Simulation summary

adsorbed H atom on C₆H₆-precovered Mo(110), C₆H₆ precoverage 1.1 × 10¹⁴ cm⁻², supercell area of 1.75 nm²
functional: RPBE//rev-vdW-DF2
remark: the same calculation in rev-vdW-DF2 missed its lab check on clean surfaces; the clean surface's cell may differ in width
adsorption energy difference from the bare surface (positive if weaker): -0.01 eV

hydrogen adatom on the (101̄5) face of ruthenium with a pre-existing C5H5 adlayer of 2.4 rings per nm², supercell area of 1.69 nm²
functional: rev-vdW-DF2
remark: this method missed its lab check on clean surfaces; the search may have missed a lower arrangement of the layer; the clean surface's cell may differ in width
adsorption energy difference from the bare surface (positive if weaker): 0.05 eV